First-principles data

compound	symmetry	functional	remark	E$_{form}$ [eV/atom]
ordered SnS0.25Se0.25Te0.5	#25	PBEsol	-	-0.3
Li2SnPbSe3	Cm	LDA	-	-0.8
RuPdP	P4/nmm	optB86b-vdW	doubtful: it includes the strain energy of another functional's geometry	-0.4
SrCa$_2$Bi$_2$	P$\bar{3}$m1	r²SCAN	-	-1.1
LiScAuTl	F$\bar{4}$3m	PET-OMat-S (machine-learned potential)	-	-0.5
Ru$_2$NiPtO$_8$	Immm	r²SCAN	-	-1.0
ZrMoS$_4$	Pmmn	optB88-vdW	-	-1.4
stannite-type Cu$_2$HgSiTe$_4$	-	vdW-DF-cx	-	0.0
OsRuFe$_2$P$_8$	C2/m	SevenNet-0 (machine-learned potential)	-	-0.6
CaHfCu$_2$	P4/mmm	r²SCAN+rVV10	-	-0.1
WTi$_3$CN	Amm2	PBEsol	-	-0.9
Li$_2$GaAlO$_4$	I$\bar{4}$	r²SCAN	-	-2.6